First-principles data

compound, space group, system, theory, remark, result
α-cristobalite GeO2, -, "Ag incorporated on the Ge sublattice (AgGe), 1/8 substitution", LDA+U, -, total spin magnetic moment of the cell 1 μB; largest on-site spin moment 0.170 μB
CaSi2O5, P-1, "Sb incorporated on the Si sublattice (SbSi) (site 5 of 5), 1/8 substitution", r2SCAN, -, total spin magnetic moment of the cell 1 μB; largest on-site spin moment 0.237 μB
EuHgSnS4, Ama2, "neutral Sn-on-Hg antisite, 28-atom cell", HSEsol, -, total spin magnetic moment of the cell 28 μB; largest on-site spin moment 6.917 μB
chalcopyrite-type ZnSnSb2, -, "Nb incorporated on the Sn sublattice (NbSn), 1/8 substitution", r2SCAN+D3(BJ), -, total spin magnetic moment of the cell 1 μB; largest on-site spin moment 0.849 μB
cubic CaSiO3 perovskite, Pm-3m, "H substituting for O, 1 in 24", SCAN, -, total spin magnetic moment of the cell 1 μB; largest on-site spin moment 0.188 μB
Sr2SnO4, P42/ncm, "Na incorporated on the Sr sublattice (NaSr), 1/8 substitution", rMS-RPBEl, -, total spin magnetic moment of the cell 1.001 μB; largest on-site spin moment 0.191 μB
Sr4HgSn2, R-3m, "Bi substituting for Sn, 1 in 8", PBEsol+D3(BJ), doubtful, total spin magnetic moment of the cell 1 μB
CoNiCuSi, F-43m, "Ir incorporated on the Co sublattice (IrCo), 1/8 substitution", HISS, doubtful, total spin magnetic moment of the cell 11.93 μB; largest on-site spin moment 1.786 μB
GaAl5P3As3, Pm, "neutral As vacancy (VAs) (site 1 of 3), supercell of 24 atoms", r2SCAN, doubtful, total spin magnetic moment of the cell 0.923 μB
GeS2, Pc, "Ir incorporated on the Ge sublattice (IrGe) (site 5 of 6), 1/12 substitution", BLYP, -, total spin magnetic moment of the cell 1 μB; largest on-site spin moment 0.394 μB
Ba3CaFe2O9, P-3m1, "Ni incorporated on the Fe sublattice (NiFe), 1/6 substitution", r2SCAN, -, total spin magnetic moment of the cell 4 μB; largest on-site spin moment 2.401 μB
Ba3VO5, I4/mcm, "Sr incorporated on the Ba sublattice (Sr_Ba) (10-fold site), 1/12 substitution", r2SCAN+D3(BJ), -, total spin magnetic moment of the cell 4 μB; largest on-site spin moment 0.740 μB
monoclinic La2SiO5, -, "Bi incorporated on the Si sublattice (BiSi), 1/4 substitution", AM05, -, total spin magnetic moment of the cell 0.999 μB; largest on-site spin moment 0.319 μB
In4P3As, Pm, "Fe substituting for In (site 1 of 8), 1 in 16", MVS, -, total spin magnetic moment of the cell 5 μB; largest on-site spin moment 3.733 μB
Mn4AlC2As, P-6m2, "Zn incorporated on the As sublattice (ZnAs), 1/4 substitution", HSE06, doubtful, total spin magnetic moment of the cell 49.52 μB
HgZn3Se2Te2, P3m1, "In incorporated on the Zn sublattice (InZn) (next to 4 Se), 1/12 substitution", LDA, "doubtful: the moment doesn't fit the electron count, so bands are partly filled on this k-mesh", total spin magnetic moment of the cell 0.607 μB; largest on-site spin moment 0.230 μB
NaLiCO3, P-62m, "Cl incorporated on the O sublattice (ClO) (5-fold site), 1/18 substitution", r2SCAN, -, total spin magnetic moment of the cell 1 μB; largest on-site spin moment 0.198 μB
Cs2GeSe3, C2/m, "Sb incorporated on the Se sublattice (SbSe) (site 1 of 3), 1/18 substitution", r2SCAN, -, total spin magnetic moment of the cell 1 μB; largest on-site spin moment 0.359 μB
Y2MnNiO6, C2/m, "neutral Y vacancy (VY), supercell of 40 atoms", PBEsol, -, total spin magnetic moment of the cell 17 μB; largest on-site spin moment 2.625 μB
In4GaN5, R3m, "neutral N vacancy (VN) (site 1 of 5), supercell of 30 atoms", r2SCAN, doubtful, total spin magnetic moment of the cell 0.317 μB; largest on-site spin moment 0.022 μB
ε-InSe, P-6m2, "Fe substituting for Se (site 1 of 2), 25% Fe", r2SCAN+rVV10, "doubtful: the moment doesn't fit the electron count, so bands are partly filled on this k-mesh", total spin magnetic moment of the cell 2.531 μB; largest on-site spin moment 2.820 μB
BaAgAuSnSe4, C2, "neutral Sn vacancy (VSn), supercell of 32 atoms", PBEsol, doubtful, total spin magnetic moment of the cell 0.228 μB; largest on-site spin moment 0.036 μB
SnSiGe2, Pmc21, "Nb incorporated on the Sn sublattice (NbSn) (site 2 of 2), 1/8 substitution", LDA, doubtful, total spin magnetic moment of the cell 0.272 μB; largest on-site spin moment 0.174 μB
L12 Ni3Fe, -, "Re incorporated on the Ni sublattice (ReNi), 1/24 substitution", mTASK, doubtful, total spin magnetic moment of the cell 42.71 μB
Zr3GeO8, I-42m, "W incorporated on the Ge sublattice (WGe), 1/4 substitution", PBEsol, -, total spin magnetic moment of the cell 2 μB; largest on-site spin moment 0.907 μB
KInBr3, P-3, "Ca incorporated on the K sublattice (CaK) (9-fold site), 1/8 substitution", LDA, "doubtful: the moment doesn't fit the electron count, so bands are partly filled on this k-mesh", total spin magnetic moment of the cell 0.776 μB; largest on-site spin moment 0.157 μB
Mg2Mo3O8, P63mc, "V substituting for Mo, 1 in 6", HSE06, -, total spin magnetic moment of the cell 1 μB; largest on-site spin moment 0.892 μB
wurtzite ZnSe, -, "Zr incorporated on the Zn sublattice (ZrZn), 1/24 substitution", HSE06, doubtful, total spin magnetic moment of the cell 2 μB
InSb, P3m1, "Re incorporated on the In sublattice (ReIn), 1/18 substitution", PBEsol, doubtful, total spin magnetic moment of the cell 0.250 μB; largest on-site spin moment 0.141 μB
CuBiMo2O8, P1, "neutral Bi self-interstitial (Bi_i), supercell of 36 atoms", PBEsol, -, total spin magnetic moment of the cell 1 μB; largest on-site spin moment 0.364 μB
LaHfNO2, I212121, "neutral Hf vacancy (VHf), supercell of 30 atoms", optPBE-vdW, "doubtful: the moment doesn't fit the electron count, so bands are partly filled on this k-mesh", total spin magnetic moment of the cell 1.489 μB; largest on-site spin moment 0.686 μB
kesterite Cu2ZnSnSe4, -, "I incorporated on the Se sublattice (ISe), 1/20 substitution", PBEsol, doubtful, total spin magnetic moment of the cell 0.238 μB; largest on-site spin moment 0.031 μB